formula  symmetry  functional  calculated Eg [eV]
ZnIn2S2TeSe  P1  WC  0.94